The neutral V_{Ge} defect (next to 4 Ge) in SiGe (space group P-3m1, trigonal) (32-atom simulation cell, -1.2% equibiaxial strain parallel to (0001)) was studied in PBEsol, where its mean outward relaxation of the nearest neighbours around the defect equals -0.330 Å and its maximum atomic displacement in the host lattice equals 0.434 Å.